Simulation summary

ωB97X-D3(BJ) run on the gas-phase insertion BCl3 + SiF2 → BCl2SiClF2 finished: B Hirshfeld charge (product) = 0.07 e, Si Hirshfeld charge (product) = 0.42 e